compound, symmetry, functional, formation energy per atom [eV atom⁻¹]
Hf1 K2 O3, C2/m, r2SCAN meta-GGA, -2.72
Pt1 Rb2, P63/mmc, r2SCAN meta-GGA, 0.00